orthorhombic AuBiOTe (Cmme), at 4.5 GPa | DFT (PBEsol) (remark: without LO-TO splitting) | highest Γ-point phonon frequency 394 cm⁻¹
trigonal MgCdSTe (P3m1), -0.5% uniaxial strain along [0001] | PBEsol+D3(BJ) | mean atomic volume 27.9 Å³/atom
BaSr5S2Se4 (C2/m) | HISS | mean atomic volume 30.4 Å³/atom
tetragonal HfTaNb (I4mm) | AM05 | mean atomic volume 18.8 Å³/atom